Computed values

amorphous SiBCN with 8% H (modelled as Si28B24N54C8H10), reaction B-N + NH3 → B-NH2 + H-N of one molecule with one B-N bond, at one 1.45 Å bond picked as typical, with the attacked B bonded to 2 N and 1 C, and the leaving N to 1 B and 2 Si at angles of 104° and 116° to the bond by r2SCAN+rVV10 (remark: not checked against measurements; the glass is a bond-switching model; other bonds change too; this glass's gap and easiest reactions may be those of defects) => initial-state energy (molecule next to the bond) referenced to the free gas and the bare glass -1.31 eV
amorphous silicon nitride with excess silicon and 13 at.% incorporated H (SiN:H, simulated as Si52N56H16), reaction Si-Si + HF → Si-F + H-Si of one molecule with one Si-Si bond, attack on Si bonded to 3 N and 1 Si at one representative 2.33 Å bond, displacing Si bonded to 2 N and 2 Si at 102°, 111° and 134° to the breaking bond by PBE0-D3(BJ) on r2SCAN+rVV10 geometries (remark: not checked against measurements; the glass is a bond-switching model) => initial-state energy (molecule next to the bond) referenced to the free gas and the bare glass -0.35 eV
non-crystalline SiO2 of normal mass density from a bond-switching simulation, reaction Si-O + H2O → Si-OH + H-O of one molecule with one Si-O bond, for one 1.62 Å Si–O bond chosen for its low-energy transition state, attacked Si coordinated by 4 O, leaving O by 2 Si, Si–O–Si angle 122° by rev-vdW-DF2 on r2SCAN+rVV10 geometries (remark: not checked against measurements; the glass is a bond-switching model) => initial-state energy (molecule next to the bond) referenced to the free gas and the bare glass -0.51 eV
amorphous TiO2, reaction Ti-O + NH3 → Ti-NH2 + H-O of one molecule with one Ti-O bond, at one 2.02 Å bond picked as typical, with the attacked Ti bonded to 6 O, and the leaving O to 3 Ti at angles of 109° and 129° to the bond by PBE0-D3(BJ) on r2SCAN+rVV10 geometries (remark: not checked against measurements; a learned potential made the glass; other bonds change too; the search is unsure in glasses with a metal) => initial-state energy (molecule next to the bond) referenced to the free gas and the bare glass 1.44 eV
amorphous InGaZnO4, reaction Ga-O + H2 → Ga-H + H-O of one molecule with one Ga-O bond, at one 1.86 Å bond picked as typical, with the attacked Ga bonded to 4 O, and the leaving O to 2 Ga, 1 Zn and 1 In at angles of 83°, 98° and 116° to the bond by rev-vdW-DF2 on r2SCAN+rVV10 geometries (remark: not checked against measurements; a learned potential made the glass; the search is unsure in glasses with a metal) => initial-state energy (molecule next to the bond) referenced to the free gas and the bare glass 1.04 eV
amorphous GeS2 network, reaction Ge-S + H2O → Ge-OH + H-S of one molecule with one Ge-S bond, at a typical Ge–S–Ge linkage of 109°, breaking bond 2.23 Å, target Ge bonded to 4 S, leaving S to 2 Ge by r2SCAN on r2SCAN+rVV10 geometries (remark: not checked against measurements; a learned potential made the glass; other bonds change too) => initial-state energy (molecule next to the bond) referenced to the free gas and the bare glass -0.08 eV
BPSG (Si28B6P4O75 model, Si:B:P = 14:3:2), reaction P=O + H2O → P(OH)-OH of one molecule with one P=O bond, for one 1.46 Å P=O bond chosen for a low-energy transition state, attacked P bonded to 4 O, double-bonded O to 1 P by r2SCAN on r2SCAN+rVV10 geometries (remark: not checked against measurements; the glass is a bond-switching model) => initial-state energy (molecule next to the bond) referenced to the free gas and the bare glass 0.00 eV
amorphous Si2N2O network, reaction Si-O + NH3 → Si-NH2 + H-O of one molecule with one Si-O bond, representative scissile bond of 1.64 Å, attacked Si center bearing 1 O and 3 N, departing O 2-fold coordinated by Si with a bond angle of 114° by r2SCAN+rVV10 (remark: not checked against measurements; a learned potential made the glass; other bonds change too) => initial-state energy (molecule next to the bond) referenced to the free gas and the bare glass 0.35 eV
PSG with a 1:8 P:Si atomic ratio (modeled as Si32P4O74), reaction Si-O + HF → Si-F + H-O of one molecule with one Si-O bond, site selected for a low-lying product state, Si–O distance 1.63 Å, first shell of 4 O for the attacked Si and 2 Si for the leaving O, Si–O–Si = 156° by r2SCAN+rVV10 (remark: not checked against measurements; the glass is a bond-switching model) => initial-state energy (molecule next to the bond) referenced to the free gas and the bare glass -0.08 eV
CH2-bridged OSG (SiCOH) with CH2 at 25% of the bridging sites (modeled as Si32C16O48H32), reaction Si-O + HCl → Si-Cl + H-O of one molecule with one Si-O bond, for one 1.63 Å Si–O bond selected for low transition-state energy, attacked Si coordinated by 3 O and 1 C, leaving O by 2 Si, Si–O–Si angle 130° by r2SCAN on r2SCAN+rVV10 geometries (remark: not checked against measurements; the glass is a bond-switching model) => initial-state energy (molecule next to the bond) referenced to the free gas and the bare glass -0.27 eV
amorphous HfO2, reaction Hf-O + H2O → Hf-OH + H-O of one molecule with one Hf-O bond, at one 2.2 Å bond picked as typical, with the attacked Hf bonded to 6 O, and the leaving O to 4 Hf at angles of 99°, 102° and 105° to the bond by r2SCAN+rVV10 (remark: not checked against measurements; a learned potential made the glass; other bonds change too; the search is unsure in glasses with a metal) => initial-state energy (molecule next to the bond) referenced to the free gas and the bare glass -1.33 eV
BSG (Si30B8O72, B:Si = 4:15), reaction Si-O + HF → Si-F + H-O of one molecule with one Si-O bond, at a typical Si–O–Si linkage of 126°, breaking bond 1.63 Å, target Si bonded to 4 O, leaving O to 2 Si by rev-vdW-DF2 on r2SCAN+rVV10 geometries (remark: not checked against measurements; the glass is a bond-switching model) => initial-state energy (molecule next to the bond) referenced to the free gas and the bare glass -0.29 eV